crystal  system  theory  remark  result
B at the Σ3 (111)[1-10] STGB in bcc Mo  interstitial, 1.45 solute atoms per nm²  r2SCAN + Landauer transport  this method missed its lab check on pure metals' clean boundaries  change in specific resistance relative to the clean grain boundary -0.003 fΩ m²; specific resistance 0.782 fΩ m²; 1 − T̄ (T̄ = mean electron transmission probability) 48.6 %; ballistic Landauer conductance per unit area 0.6220 ×10¹⁵ S/m²
interstitial O at the asymmetric 53° GB in hexagonal close-packed Ru with boundary planes (12 -10 -2 3)/(-4 -6 10 13)  site ranked 3 of 161 from the most stable by a learned potential, 0.77 solute atoms per nm²  r2SCAN + Landauer transport  this method missed its lab check on pure metals' clean boundaries  change in specific resistance relative to the clean grain boundary 0.008 fΩ m²; specific resistance 0.794 fΩ m²; average electron reflection probability on incidence from the (12 -10 -2 3) grain 52.2 %; average electron reflection probability on incidence from the (-4 -6 10 13) grain 59.3 %; ballistic Landauer conductance per unit area 0.7017 ×10¹⁵ S/m²
Ni at the Σ5 [001] symmetric tilt grain boundary with (310) boundary plane in fcc Cu  substituting for Cu, 1.24 solute atoms per nm²  PBEsol + Landauer transport  the same calculation in r2SCAN missed its lab check on pure metals' clean boundaries; the solute hardly binds there; the solute's site lies off the boundary plane  change in specific resistance relative to the clean grain boundary 0.017 fΩ m²; specific resistance 0.169 fΩ m²; 1 − T̄ (T̄ = mean electron transmission probability) 16.2 %; ballistic Landauer conductance per unit area 0.9609 ×10¹⁵ S/m²